amorphous InGaO_x (In/Ga = 2/1), O atom (bonded to 3 In and 1 Ga; 3.27 Å from the defect) at an O vacancy (charge 0; the missing O was bonded to 4 In; nearest metals In at 1.6 Å, In at 2.2 Å, In at 2.2 Å, In at 2.6 Å and In at 3.6 Å) | r2SCAN (remark: not checked against measurements; a learned potential made the glass; with the core hole its sign may differ) | initial-state O 1s binding-energy shift (relative to its element's mean in the defect-free film): -0.33 eV | initial-state O 1s binding-energy shift (relative to the same atom without the defect): -0.04 eV
amorphous phase of In-Ga-Zn-O with 4:1:1 cation stoichiometry, O atom (bonded to 1 In and 2 Ga; 3.24 Å from the defect) at an O vacancy holding one H (charge -1; as H on metal; the missing O was bonded to 2 In, 1 Ga and 1 Zn; nearest metals In at 1.7 Å, Ga at 1.8 Å, Zn at 2.3 Å, In at 2.5 Å and Zn at 3.8 Å) | r2SCAN (remark: not checked against measurements; a learned potential made the glass; metals trap two of the electrons, and in HSE06 such forms are almost never as stable as charge +1; without the cell's charged background, about 0.2 eV higher per unit of positive charge; with the core hole its sign may differ) | initial-state O 1s binding-energy shift (relative to its element's mean in the defect-free film): 0.16 eV | initial-state O 1s binding-energy shift (relative to the same atom without the defect): -0.09 eV
amorphous phase of In-Ga-Zn-O with 5:1:3 cation stoichiometry, O atom (bonded to 3 In and 1 Zn; 3.19 Å from the defect) at an O vacancy with one H 2.5 Å away (charge -1; as H on metal; the missing O was bonded to 3 In and 1 Zn; the metals nearest to the vacant site are In at 1.6 Å, In at 1.8 Å, Zn at 2.7 Å, In at 2.7 Å and In at 3.3 Å) | r2SCAN (remark: not checked against measurements; a learned potential made the glass; metals trap two of the electrons, and in HSE06 such forms are almost never as stable as charge +1; without the cell's charged background, about 0.2 eV higher per unit of positive charge; with the core hole its sign may differ) | initial-state O 1s binding-energy shift (relative to its element's mean in the defect-free film): 0.17 eV | initial-state O 1s binding-energy shift (relative to the same atom without the defect): -0.24 eV
amorphous InZnO_x (In/Zn = 1/3), O atom (bonded to 1 In and 3 Zn; 3.32 Å from the defect) at interstitial H (charge +1; as a hydroxyl; nearest metals Zn at 2.4 Å, Zn at 2.5 Å, Zn at 2.7 Å, In at 2.8 Å and Zn at 3.0 Å) | r2SCAN (remark: not checked against measurements; a learned potential made the glass; without the cell's charged background, about 0.2 eV higher per unit of positive charge; with the core hole its sign may differ) | initial-state O 1s binding-energy shift (relative to its element's mean in the defect-free film): 0.72 eV | initial-state O 1s binding-energy shift (relative to the same atom without the defect): 0.27 eV
amorphous InGaZnO4 (cooled at 3 K/ps), O atom (neighbours Ga at 1.93 Å (which has 4 O), Zn at 1.93 Å (4 O), In at 2.10 Å (5 O), Zn at 2.34 Å (5 O); H at 2.04 Å; 1.78 Å from the defect) at an O vacancy with one H 3.7 Å away (charge -1; as H on metal; the missing O was bonded to 1 In, 1 Ga and 2 Zn; the metals nearest to the vacant site are Ga at 1.2 Å, Ga at 1.7 Å, Ga at 2.8 Å, Zn at 3.0 Å and In at 3.3 Å) | r2SCAN (remark: not checked against measurements; a learned potential made the glass; it may ionize in a larger cell; metals trap two of the electrons, and in HSE06 such forms are almost never as stable as charge +1; without the cell's charged background, about 0.2 eV higher per unit of positive charge; with the core hole its sign may differ) | initial-state O 1s binding-energy shift (relative to its element's mean in the defect-free film): -0.45 eV | initial-state O 1s binding-energy shift (relative to the same atom without the defect): -0.82 eV
amorphous phase of In-Ga-Zn-O with 2:3:1 cation stoichiometry, O atom (bonded to 1 In, 1 Ga and 1 Zn; 2.82 Å from the defect) at an O vacancy (charge 0; the missing O was bonded to 2 In and 1 Ga; nearest metals Ga at 1.5 Å, In at 1.7 Å, In at 2.5 Å, Ga at 2.8 Å and Zn at 3.1 Å) | r2SCAN (remark: not checked against measurements; a learned potential made the glass; with the core hole its sign may differ) | initial-state O 1s binding-energy shift (relative to its element's mean in the defect-free film): -0.17 eV | initial-state O 1s binding-energy shift (relative to the same atom without the defect): 0.18 eV
amorphous GaZnO_x (Ga/Zn = 1/2), O atom (bonded to 1 Ga and 3 Zn; to 2 Ga and 1 Zn without the defect; 2.58 Å from the defect) at interstitial H (charge -1; as H on metal; nearest metals Ga at 1.6 Å, Ga at 2.4 Å, Zn at 3.0 Å, Zn at 3.2 Å and Zn at 3.3 Å) | r2SCAN (remark: not checked against measurements; a learned potential made the glass; usually not the lowest form at this charge; includes a lasting rearrangement of the glass; without the cell's charged background, about 0.2 eV higher per unit of positive charge; with the core hole its sign may differ) | initial-state O 1s binding-energy shift (relative to its element's mean in the defect-free film): 0.35 eV | initial-state O 1s binding-energy shift (relative to the same atom without the defect): 0.08 eV
amorphous phase of In-Ga-Zn-O with 3:1:1 cation stoichiometry, O atom (bonded to 2 In and 1 Ga; 2.83 Å from the defect) at an O vacancy (charge 0; the missing O was bonded to 1 In and 2 Ga; nearest metals In at 1.5 Å, Ga at 1.6 Å, Ga at 2.4 Å, Zn at 2.7 Å and In at 3.4 Å) | r2SCAN (remark: not checked against measurements; a learned potential made the glass; with the core hole its sign may differ) | initial-state O 1s binding-energy shift (relative to its element's mean in the defect-free film): -0.18 eV | initial-state O 1s binding-energy shift (relative to the same atom without the defect): 0.24 eV
amorphous phase of In-Ga-Zn-O with 3:1:2 cation stoichiometry, O atom (bonded to 3 In and 1 Zn; 2.92 Å from the defect) at an O vacancy holding two H (charge 0; as two H on metals; the missing O was bonded to 4 In; nearest metals In at 2.1 Å, In at 2.2 Å, In at 2.5 Å, In at 2.5 Å and Ga at 3.6 Å) | r2SCAN (remark: not checked against measurements; a learned potential made the glass; with the core hole its sign may differ) | initial-state O 1s binding-energy shift (relative to its element's mean in the defect-free film): 0.44 eV | initial-state O 1s binding-energy shift (relative to the same atom without the defect): 0.35 eV
amorphous In-Ga-Zn oxide (In:Ga:Zn = 10:1:1), O atom (bonded to 3 In and 1 Zn; 3.85 Å from the defect) at an O vacancy with one H 3.1 Å away (charge -1; as H on metal; the missing O was bonded to 4 In; the metals nearest to the vacant site are In at 1.7 Å, In at 1.9 Å, In at 2.2 Å, In at 3.1 Å and In at 3.7 Å) | r2SCAN (remark: not checked against measurements; a learned potential made the glass; it may ionize in a larger cell; metals trap two of the electrons, and in HSE06 such forms are almost never as stable as charge +1; without the cell's charged background, about 0.2 eV higher per unit of positive charge; with the core hole its sign may differ) | initial-state O 1s binding-energy shift (relative to its element's mean in the defect-free film): 0.17 eV | initial-state O 1s binding-energy shift (relative to the same atom without the defect): 0.00 eV
amorphous phase of In-Ga-Zn-O with 1:3:6 cation stoichiometry, O atom (neighbours Zn at 1.92 Å (which has 4 O), Ga at 1.94 Å (5 O), Zn at 1.96 Å (4 O), Zn at 2.09 Å (4 O)), sample 7, generated by quenching, no defect introduced | r2SCAN (remark: not checked against measurements; a learned potential made the glass) | initial-state O 1s binding-energy shift (relative to its element's mean in the defect-free film): -0.50 eV
amorphous GaZnO_x (Ga/Zn = 2/1), O atom (bonded to 2 Ga and 1 Zn; 3.39 Å from the defect) at interstitial H (charge -1; as a hydroxyl; nearest metals Ga at 2.5 Å, Ga at 2.7 Å, Ga at 3.1 Å, Ga at 3.3 Å and Ga at 3.3 Å) | r2SCAN (remark: not checked against measurements; a learned potential made the glass; metals trap two of the electrons; includes a lasting rearrangement of the glass; without the cell's charged background, about 0.2 eV higher per unit of positive charge; with the core hole its sign may differ) | initial-state O 1s binding-energy shift (relative to its element's mean in the defect-free film): -0.28 eV | initial-state O 1s binding-energy shift (relative to the same atom without the defect): -0.02 eV
amorphous phase of In-Ga-Zn-O with 2:1:2 cation stoichiometry, O atom (bonded to 3 In; 2.66 Å from the defect) at an O vacancy holding two H (charge 0; as two H on metals; the missing O was bonded to 1 In, 1 Ga and 1 Zn; nearest metals Ga at 1.7 Å, Zn at 2.1 Å, In at 2.2 Å, Zn at 3.4 Å and Ga at 3.5 Å) | r2SCAN (remark: not checked against measurements; a learned potential made the glass; with the core hole its sign may differ) | initial-state O 1s binding-energy shift (relative to its element's mean in the defect-free film): -0.57 eV | initial-state O 1s binding-energy shift (relative to the same atom without the defect): -0.24 eV
amorphous In-Ga-Zn oxide (In:Ga:Zn = 1:3:2), O atom (bonded to 2 In and 1 Ga; 3.83 Å from the defect) at interstitial H (charge +1; as a hydroxyl; nearest metals Ga at 2.4 Å, Zn at 2.6 Å, In at 3.0 Å, Ga at 3.1 Å and Zn at 3.3 Å) | r2SCAN (remark: not checked against measurements; a learned potential made the glass; without the cell's charged background, about 0.2 eV higher per unit of positive charge; with the core hole its sign may differ) | initial-state O 1s binding-energy shift (relative to its element's mean in the defect-free film): 0.00 eV | initial-state O 1s binding-energy shift (relative to the same atom without the defect): -0.06 eV
amorphous phase of In-Ga-Zn-O with 3:2:1 cation stoichiometry, O atom (bonded to 3 In and 1 Ga; 2.78 Å from the defect) at interstitial H (charge -1; as H on metal; nearest metals In at 1.9 Å, In at 2.2 Å, In at 2.7 Å, In at 2.8 Å and Ga at 2.9 Å) | r2SCAN (remark: not checked against measurements; a learned potential made the glass; usually not the lowest form at this charge; without the cell's charged background, about 0.2 eV higher per unit of positive charge; with the core hole its sign may differ) | initial-state O 1s binding-energy shift (relative to its element's mean in the defect-free film): 0.17 eV | initial-state O 1s binding-energy shift (relative to the same atom without the defect): -0.18 eV
amorphous In-Ga-Zn oxide (In:Ga:Zn = 5:1:6), O atom (bonded to 1 Ga and 2 Zn; 3.67 Å from the defect) at interstitial H (charge +1; as a hydroxyl; nearest metals Zn at 2.4 Å, Ga at 2.5 Å, In at 2.7 Å, In at 2.7 Å and In at 3.0 Å) | r2SCAN (remark: not checked against measurements; a learned potential made the glass; includes a lasting rearrangement of the glass; without the cell's charged background, about 0.2 eV higher per unit of positive charge; with the core hole its sign may differ) | initial-state O 1s binding-energy shift (relative to its element's mean in the defect-free film): -0.06 eV | initial-state O 1s binding-energy shift (relative to the same atom without the defect): 0.09 eV
amorphous InZnO_x (In/Zn = 5/1), O atom (bonded to 3 In; 2.86 Å from the defect) at interstitial H (charge -1; as H on metal; nearest metals In at 1.9 Å, In at 2.0 Å, In at 2.9 Å, In at 3.1 Å and In at 3.3 Å) | r2SCAN (remark: not checked against measurements; a learned potential made the glass; usually not the lowest form at this charge; includes a lasting rearrangement of the glass; without the cell's charged background, about 0.2 eV higher per unit of positive charge; with the core hole its sign may differ) | initial-state O 1s binding-energy shift (relative to its element's mean in the defect-free film): -0.45 eV | initial-state O 1s binding-energy shift (relative to the same atom without the defect): 0.09 eV
amorphous In-Ga-Zn oxide (In:Ga:Zn = 1:1:4), O atom (bonded to 1 In and 2 Zn; 2.88 Å from the defect) at an O vacancy holding one H (charge -1; as H on metal; the missing O was bonded to 1 Ga and 2 Zn; nearest metals Zn at 1.4 Å, Ga at 1.8 Å, Zn at 2.0 Å, Zn at 3.4 Å and In at 3.6 Å) | r2SCAN (remark: not checked against measurements; a learned potential made the glass; it may ionize in a larger cell; metals trap two of the electrons, and in HSE06 such forms are almost never as stable as charge +1; without the cell's charged background, about 0.2 eV higher per unit of positive charge; with the core hole its sign may differ) | initial-state O 1s binding-energy shift (relative to its element's mean in the defect-free film): -0.80 eV | initial-state O 1s binding-energy shift (relative to the same atom without the defect): -0.16 eV
amorphous InGaO_x (In/Ga = 1/5), O atom (bonded to 1 In and 2 Ga; 3.45 Å from the defect) at interstitial H (charge +1; as a hydroxyl; nearest metals Ga at 2.4 Å, Ga at 2.6 Å, Ga at 2.9 Å, Ga at 2.9 Å and In at 3.1 Å) | r2SCAN (remark: not checked against measurements; a learned potential made the glass; includes a lasting rearrangement of the glass; without the cell's charged background, about 0.2 eV higher per unit of positive charge; with the core hole its sign may differ) | initial-state O 1s binding-energy shift (relative to its element's mean in the defect-free film): -0.17 eV | initial-state O 1s binding-energy shift (relative to the same atom without the defect): 0.29 eV
amorphous InGaO_x (In/Ga = 1/2), O atom (bonded to 1 In and 2 Ga; 1.64 Å from the defect) at interstitial H (charge +1; as a hydroxyl; nearest metals Ga at 2.2 Å, Ga at 2.4 Å, Ga at 2.5 Å, In at 2.9 Å and Ga at 3.3 Å) | r2SCAN (remark: not checked against measurements; a learned potential made the glass; without the cell's charged background, about 0.2 eV higher per unit of positive charge; with the core hole its sign may differ) | initial-state O 1s binding-energy shift (relative to its element's mean in the defect-free film): -0.23 eV | initial-state O 1s binding-energy shift (relative to the same atom without the defect): 0.44 eV
amorphous phase of In-Ga-Zn-O with 1:2:1 cation stoichiometry, O atom (bonded to 1 In and 2 Ga; 2.59 Å from the defect) at an O vacancy with one H 3.9 Å away (charge -1; as H on metal; the missing O was bonded to 2 Ga and 1 Zn; the metals nearest to the vacant site are Ga at 1.3 Å, Ga at 2.1 Å, In at 2.1 Å, Ga at 3.3 Å and Ga at 3.4 Å) | r2SCAN (remark: not checked against measurements; a learned potential made the glass; metals trap two of the electrons, and in HSE06 such forms are almost never as stable as charge +1; without the cell's charged background, about 0.2 eV higher per unit of positive charge; with the core hole its sign may differ) | initial-state O 1s binding-energy shift (relative to its element's mean in the defect-free film): -0.02 eV | initial-state O 1s binding-energy shift (relative to the same atom without the defect): 0.07 eV
amorphous phase of In-Ga-Zn-O with 1:4:1 cation stoichiometry, O atom (bonded to 1 In, 2 Ga and 1 Zn; 3.37 Å from the defect) at interstitial H (charge -1; as a hydroxyl; nearest metals Ga at 2.4 Å, In at 2.7 Å, Ga at 3.0 Å, Ga at 3.3 Å and Ga at 3.4 Å) | r2SCAN (remark: not checked against measurements; a learned potential made the glass; metals trap two of the electrons, and in HSE06 such forms are almost never as stable as charge +1; includes a lasting rearrangement of the glass; without the cell's charged background, about 0.2 eV higher per unit of positive charge; with the core hole its sign may differ) | initial-state O 1s binding-energy shift (relative to its element's mean in the defect-free film): 0.05 eV | initial-state O 1s binding-energy shift (relative to the same atom without the defect): 0.09 eV
amorphous In-Zn oxide (In:Zn = 1:5), O atom (neighbours Zn at 1.91 Å (which has 4 O), Zn at 1.96 Å (4 O), Zn at 2.02 Å (4 O), Zn at 2.02 Å (3 O); 2.6 Å from the defect) at an O vacancy holding one H (charge -1; as H on metal; the missing O was bonded to 4 Zn; nearest metals Zn at 1.7 Å, Zn at 1.8 Å, Zn at 1.9 Å, Zn at 2.1 Å and Zn at 3.2 Å) | r2SCAN (remark: not checked against measurements; a learned potential made the glass; it may ionize in a larger cell; metals trap two of the electrons, and in HSE06 such forms are almost never as stable as charge +1; without the cell's charged background, about 0.2 eV higher per unit of positive charge; with the core hole its sign may differ) | initial-state O 1s binding-energy shift (relative to its element's mean in the defect-free film): -0.13 eV | initial-state O 1s binding-energy shift (relative to the same atom without the defect): -0.29 eV
amorphous GaZnO_x (Ga/Zn = 5/1), O atom (neighbours Ga at 1.85 Å (which has 4 O), Ga at 1.89 Å (5 O), Ga at 2.06 Å (6 O)), sample 6, generated by quenching, no defect introduced | r2SCAN (remark: not checked against measurements; a learned potential made the glass) | initial-state O 1s binding-energy shift (relative to its element's mean in the defect-free film): -0.42 eV
amorphous form of Ga2O3, O atom (bonded to 3 Ga; 3.67 Å from the defect) at interstitial H (charge +1; as a hydroxyl; nearest metals Ga at 2.5 Å, Ga at 2.5 Å, Ga at 2.7 Å, Ga at 2.9 Å and Ga at 3.1 Å) | r2SCAN (remark: not checked against measurements; a learned potential made the glass; without the cell's charged background, about 0.2 eV higher per unit of positive charge; with the core hole its sign may differ) | initial-state O 1s binding-energy shift (relative to its element's mean in the defect-free film): 0.56 eV | initial-state O 1s binding-energy shift (relative to the same atom without the defect): 0.26 eV
amorphous InGaO_x (In/Ga = 3/1), O atom (bonded to 2 In and 1 Ga; 3.28 Å from the defect) at an O vacancy with one H 3.2 Å away (charge -1; as H on metal; the missing O was bonded to 4 In; the metals nearest to the vacant site are In at 1.8 Å, In at 1.8 Å, In at 2.4 Å, In at 3.8 Å and In at 3.8 Å) | r2SCAN (remark: not checked against measurements; a learned potential made the glass; metals trap two of the electrons, and in HSE06 such forms are almost never as stable as charge +1; without the cell's charged background, about 0.2 eV higher per unit of positive charge; with the core hole its sign may differ) | initial-state O 1s binding-energy shift (relative to its element's mean in the defect-free film): -0.33 eV | initial-state O 1s binding-energy shift (relative to the same atom without the defect): -0.01 eV
amorphous Ga-Zn oxide (Ga:Zn = 1:1), O atom (bonded to 1 Ga and 3 Zn; 3.13 Å from the defect) at an O vacancy holding two H (charge +2; as one H on metal and a hydroxyl; the missing O was bonded to 2 Ga and 1 Zn; nearest metals Ga at 1.7 Å, Ga at 1.9 Å, Zn at 2.3 Å, Zn at 2.7 Å and Ga at 3.4 Å) | r2SCAN (remark: not checked against measurements; a learned potential made the glass; without the cell's charged background, about 0.2 eV higher per unit of positive charge; with the core hole its sign may differ) | initial-state O 1s binding-energy shift (relative to its element's mean in the defect-free film): 0.50 eV | initial-state O 1s binding-energy shift (relative to the same atom without the defect): 0.09 eV
amorphous phase of In-Ga-Zn-O with 1:1:2 cation stoichiometry, O atom (bonded to 1 In, 1 Ga and 2 Zn; 2.77 Å from the defect) at an O vacancy holding two H (charge 0; as two H on metals; the missing O was bonded to 1 Ga and 2 Zn; nearest metals Ga at 1.9 Å, Zn at 1.9 Å, Zn at 2.1 Å, Zn at 3.1 Å and Ga at 3.3 Å) | r2SCAN (remark: not checked against measurements; a learned potential made the glass; with the core hole its sign may differ) | initial-state O 1s binding-energy shift (relative to its element's mean in the defect-free film): -0.26 eV | initial-state O 1s binding-energy shift (relative to the same atom without the defect): -0.16 eV
amorphous InZnO_x (In/Zn = 1/1), O atom (bonded to 3 In and 1 Zn; 2.82 Å from the defect) at an O vacancy holding two H (charge 0; as two H on metals; the missing O was bonded to 3 In; nearest metals In at 1.9 Å, In at 2.3 Å, In at 2.4 Å, Zn at 3.2 Å and Zn at 3.3 Å) | r2SCAN (remark: not checked against measurements; a learned potential made the glass; includes a lasting rearrangement of the glass; with the core hole its sign may differ) | initial-state O 1s binding-energy shift (relative to its element's mean in the defect-free film): -0.07 eV | initial-state O 1s binding-energy shift (relative to the same atom without the defect): -0.38 eV
amorphous In-Zn oxide (In:Zn = 1:2), O atom (bonded to 1 In and 3 Zn; 3.31 Å from the defect) at an O vacancy with one H 2.9 Å away (charge -1; as H on metal; the missing O was bonded to 1 In and 3 Zn; the metals nearest to the vacant site are Zn at 1.5 Å, Zn at 1.6 Å, Zn at 1.9 Å, In at 2.7 Å and In at 2.9 Å) | r2SCAN (remark: not checked against measurements; a learned potential made the glass; metals trap two of the electrons, and in HSE06 such forms are almost never as stable as charge +1; without the cell's charged background, about 0.2 eV higher per unit of positive charge; with the core hole its sign may differ) | initial-state O 1s binding-energy shift (relative to its element's mean in the defect-free film): 0.37 eV | initial-state O 1s binding-energy shift (relative to the same atom without the defect): 0.17 eV